Crystal	Space group	Case	Functional	Remark	Density of states at the Fermi level [states/(eV atom)]
CuAl2	I4/mcm	randomly placed Cl atoms on Al sites, 2.9 per 100 lattice sites, or 4% of the Al sites	PBEsol	many defects may have changed form on relaxing	0.32